DFT results

1. cleavage of hydrogen from surface-bound CHCHCHC, with CHCHCC and H both staying adsorbed, on Al3Ti(110) terminated by aluminum: optB88-vdW//rev-vdW-DF2 (remark: the same calculation in rev-vdW-DF2 missed its lab check) activation barrier from the adsorbed reactant 1.02 eV
2. solid CH3GeNO (SMILES O=C=[N][GeH3]), molecular crystal, space group Pnma, 4 formula units per primitive cell: rev-vdW-DF2 (remark: this method missed its lab check on differences between like compounds) change in zero-point energy on sublimation -4.0 kJ/mol
3. gas-phase reaction SiI(CH3)3 → Si(CH3)3 + I: ωB97M(2)//PBE0-D3(BJ) (remark: not checked against measurements) reaction enthalpy at 298 K 345.3 kJ/mol
4. fcc Rh(111) / Mo-terminated A15 Mo3Al(001) junction, listed from the bottom up, matched at 15:4 surface cells, strained by up to 2.1%, each crystal's close-packed rows turned from the last one's by 14°: DFT (PBEsol) (remark: the same calculation in r2SCAN missed its lab check; an idealized interface) work of adhesion (between the lower Rh and the upper Mo3Al) 5.21 J/m²
5. amorphous oxide of Ga and Zn in the atomic ratio 1:2, O atom (bonded to 1 Ga and 2 Zn; 3.32 Å from the defect) at an O vacancy (charge +2; the missing O was bonded to 4 Zn; nearest metals Zn at 2.2 Å, Zn at 2.6 Å, Zn at 3.0 Å, Ga at 3.1 Å and Zn at 3.2 Å): r2SCAN meta-GGA (remark: such values missed their lab check; a learned potential made the glass) quadrupole coupling C_Q of ¹⁷O 4.28 MHz, field-gradient asymmetry η 0.24
6. monoclinic (P21/c) HfO2 with La on 6.25% of the cation sites and Nb on 6.25% of the cation sites, stress-free, one quasi-random Hf28La2Nb2O64 cell: r²SCAN+rVV10 mean Born effective charge of La 4.33 e, mean Born effective charge of Hf 5.18 e, mean Born effective charge of Nb 6.19 e, mean Born effective charge of O -2.59 e
7. pristine Ru(0001), reaction C3H8ClSi* + H2O → SiMe3Cl + OH* at a full inhibitor layer of chlorotrimethylsilane (bound by SiMe3Cl → SiC3H8Cl* + ½ H2; 1.9 per nm²), 1.57 nm² cell: RPBE//r²SCAN+rVV10 (remark: r2SCAN+rVV10 missed its lab check on layers' densities and losses; some of the layer's molecules broke further as it was packed; the reference surface relaxed to a lower form; the surface rearranged as it relaxed) reaction energy (from the separated reactants to the adsorbed products) -0.21 eV, reaction energy (from the separated reactants to the separated products) -1.05 eV, reaction energy (from the separated reactants to the separated products, with the surface annealed) -1.26 eV, desorption energy of the gaseous product -0.83 eV
8. SiHCl2* ⟶ SiHCl* + Cl* at the Ni-terminated (100) facet of δ-phase Ni2Si (lattice constants b < a < c): rev-vdW-DF2 (remark: not checked against measurements) reaction energy (each species adsorbed separately) -0.06 eV
9. NH3 on the bare copper (110) surface, coverage 0.93 per nm², intact: RPBE shortest bond from adsorbate N to surface Cu 2.11 Å
10. surface reaction SiH2CH2CHCH2* → SiHCH2CHCH2* + H* on the Si-terminated PtSi(011) surface (axes b < a < c): rev-vdW-DF2 Si-H distance in the transition state (breaking bond) 1.99 Å, magnitude of the transition state's imaginary frequency (rigid slab) 79 cm-1, net Bader charge on the adsorbate in the transition state -1.05 e, zero-point correction to the forward barrier -0.07 eV
11. a-In–Ga–Zn–O with cation ratio In:Ga:Zn = 5:1:6, Ga atom (bonded to 4 O; 3.18 Å from the defect) at interstitial H (charge +1; as a hydroxyl; nearest metals Zn at 2.5 Å, In at 2.6 Å, In at 2.7 Å, In at 3.1 Å and Ga at 3.2 Å): HSE06 on r²SCAN geometries (remark: such values missed their lab check; a learned potential made the glass) quadrupole coupling C_Q of ⁷¹Ga 15.9 MHz
12. Σ67 (776)[1-10] symmetric tilt grain boundary in bcc W: RPBE (remark: not checked against measurements) work of separation 4.40 J/m²
13. aqueous reaction HF + H13FSi9 (SMILES F[Si]12[SiH2][SiH]3[SiH2][SiH]([SiH2][SiH]1[SiH2]3)[SiH2]2) → H14F2Si9 (SMILES F[Si]1(F)[SiH2][SiH]2[SiH2][SiH2][SiH2][SiH]([SiH2]2)[SiH2]1), undissociated molecules at 1 mol/L in pure water, no explicit solvent: ωB97M-V/C-PCM//B3LYP-D4 (remark: checked against only a few measurements) Gibbs energy of reaction at 25 °C -104.7 kJ/mol
14. amorphous Ta3N5, one H2O molecule, at one cell's lowest site, centred 2.36 Å from the nearest atom of the undisturbed glass, closest contact H to N 1.85 Å: rev-vdW-DF2 on r²SCAN+rVV10 geometries (remark: not checked against measurements; a learned potential made the glass; bonds of the glass change; for the intact gas, which may also react with the glass) solution energy (from the free gas, negative if bound) -0.57 eV
15. substrate-free ZrO2 film with a thickness of 4 cation layers, cut parallel to the (011) plane of the polar Pca21 crystal, polar axis c, with 3 H2O taken up on each face and 1 × (H⁺ taken off on the positive face and H⁺ added on the negative face) per 38 Å² cell: one-shot HSE06 on r²SCAN+rVV10 orbitals and geometries (remark: this method missed its lab check; some molecules are loosely bound and turn easily; sensitive to the arrangement of H; the k-mesh can miss a band edge) ionisation energy (from the bulk band edge, polarization's positive face) 7.54 eV, ionisation energy (from the bulk band edge, polarization's negative face) 7.51 eV
16. Rh [Fm-3m]: PBEsol + non-self-consistent spin-orbit coupling on rescaled r²SCAN geometries (remark: not checked against measurements) bulk ballistic conductance per area at 300 K (along [001]) 2.35 ×10¹⁵ S/m²
17. diamond cubic Si [Fd-3m], Fe migration by the interstitial mechanism, path: the lowest for long-range travel, charge 0: r2SCAN meta-GGA (remark: this method missed its lab check) migration barrier at a hydrostatic volume change of -1.5% 0.786 eV, migration barrier at a hydrostatic volume change of +1.5% 0.673 eV, migration barrier at -2% biaxial strain in the (001) plane in the most favourable orientation 0.816 eV, migration barrier at +2% biaxial strain in the (001) plane in the most favourable orientation 0.627 eV, migration barrier at -1% strain under uniaxial stress along [110] in the most favourable orientation 0.741 eV, migration barrier at +1% strain under uniaxial stress along [110] in the most favourable orientation 0.693 eV
18. gaseous WF4Cl, name: chlorotetrafluorotungsten: ωB97X-D3(BJ) zero-point energy 0.282 eV, lowest harmonic wavenumber 111 cm-1, highest harmonic wavenumber 750 cm-1
19. gas-phase reaction Sc(dmap)3 → Sc(dmap)2 + dmap, dmap: 1-dimethylamino-2-propoxo: PBE0-D3(BJ) Sc-O distance to the leaving ligand in the reactant 1.968 Å, Sc-N distance to the leaving ligand in the reactant 2.598 Å, total Wiberg-Mayer bond order to the leaving ligand 0.89, Bader charge on the leaving ligand in the reactant -0.71 e, electronic dissociation energy to unrelaxed fragments 564 kJ/mol
20. a single W adatom on Mo(100): DFT (PBEsol) (remark: the same calculation in r2SCAN+rVV10 missed its lab check on metal adatoms) adsorption energy from the free atom (negative if bound) -8.495 eV
21. clean TiN (100) facet, reaction Mo(MeCp)(CO)2(NO) → Mo(MeCp)(CO)(NO)* + CO* (Mo(MeCp)(CO)2(NO) = dicarbonyl(methylcyclopentadienyl)(nitrosyl)molybdenum), 1.16 nm² cell, gas at 10 Pa: transition-state theory on rev-vdW-DF2//r²SCAN+rVV10 (remark: this method missed its lab check on sticking probabilities; the product can fall back, so it assumes a further step that takes 1 s; with estimated vibrations) log10 of the net rate per site in s⁻¹, ignoring competing reactions (150 °C) -7.6, log10 of the net rate per site in s⁻¹, ignoring competing reactions (250 °C) -6.1, log10 of the net rate per site in s⁻¹, ignoring competing reactions (350 °C) -5.1, log10 of the net rate per site in s⁻¹, ignoring competing reactions (450 °C) -5.3
22. single Se atom on freestanding graphene with one C monovacancy: HSE06-D3(BJ) on r²SCAN+rVV10 geometries (remark: r2SCAN+rVV10 missed the one such barrier measured; partly strain, at r2SCAN+rVV10's lattice constant) energy relative to the free atom (at the transition state for passing through) -2.02 eV
23. amorphous HfO2 with 6.7 OH per nm², reaction O-H* + HfI4 → O-HfI3* + HI at a full inhibitor layer of ethanol (bound by EtOH + OH* → C2H5O* + H2O; 5.9 per nm²), less one molecule per cell,, 1.19 nm² cell: r²SCAN+rVV10 (remark: not checked against measurements; a lower path may exist; an unconfirmed saddle; one patch of a glass that a learned potential made) transition-state energy (relative to the separated reactants) 0.68 eV, activation barrier (from the adsorbed state) 1.45 eV, shift of the transition-state energy by the inhibitor (inhibited less uninhibited surface, each at its best site) 2.82 eV
24. gas-phase dissociative electron attachment e⁻ + TiCl2(OtBu) → TiCl2 + OtBu⁻: ωB97M-V//ωB97X-D3(BJ) (remark: not checked against measurements) thermochemical threshold energy at 0 K 2.81 eV
25. gaseous Hf(NH2), name: amidohafnium: B2GP-PLYP-D3(BJ)//ωB97X-D3(BJ) (remark: not checked against measurements) vertical ionization energy 6.36 eV, adiabatic ionization energy 6.27 eV
26. (10-14) facet of NiCl2, reaction Ni(py)* + pyridine(g) → Ni(py)2* (py = pyridine) at a top Ni atom (originally bonded to 5 Cl), 1.44 nm² cell: RPBE//r²SCAN+rVV10 (remark: not checked against measurements; its electronic state is in doubt) reaction energy of the ligand's uptake 0.54 eV
27. planar-constrained hexagonal h-GaN with 16.7% of the cations replaced by Lu, clamped to the wurtzite phase's (0001) plane at -1% biaxial strain, one quasi-random Ga40Lu8N48 cell: HSE06 on r²SCAN+rVV10 geometries (remark: this method missed its lab check) calculated band gap (counting any defect levels) 3.05 eV
28. dissociative electron attachment to gas-phase SbClBr yielding SbBr⁻ + Cl: ωB97M-V//ωB97X-D3(BJ) (remark: not checked against measurements) thermochemical threshold energy at 0 K 1.58 eV
29. orthorhombic Ru2Si [Pnma], silicon-on-ruthenium antisite defect (Si_{Ru}), the 4c Ru site whose nearest neighbor is Si at 2.45 Å: RPBE + dilute-defect thermodynamics (remark: not checked against measurements) effective formation energy at low temperature (stoichiometric crystal) 0.98 eV
30. reaction Si(SiH3)F3(g) → SiF3(g) + SiH3(g): CCSD(T)//ωB97X-D3(BJ) (remark: not checked against measurements) bond dissociation energy at 0 K 3.56 eV
31. aqueous [Al(C4H5NO4)(H2O)3]⁺, octahedral, singlet, ligand bound by 1 amine N and 2 carboxyl O; ligand, in any protonation state: L-aspartate: ωB97M-V/SMD//B3LYP-D4 with no outer waters HOMO energy -10.375 eV, LUMO energy (may be a diffuse state) 0.441 eV, continuum solvation energy -507.1 kJ/mol, dipole moment (about the center of mass) 24.54 D
32. a-In–Ga–Zn–O with cation ratio In:Ga:Zn = 5:1:3, In atom (bonded to 5 O; 2.07 Å from the defect) at an O vacancy holding one H (charge +1; as H on metal; the missing O was bonded to 3 In and 1 Zn; nearest metals Zn at 1.6 Å, In at 2.1 Å, In at 2.6 Å, Zn at 3.0 Å and In at 3.0 Å): r2SCAN meta-GGA (remark: not checked against measurements; a learned potential made the glass; without the cell's charged background, about 0.2 eV higher per unit of positive charge; with the core hole its sign may differ) initial-state In 1s binding-energy shift (relative to its element's mean in the defect-free film) 0.09 eV, initial-state In 1s binding-energy shift (relative to the same atom without the defect) 0.21 eV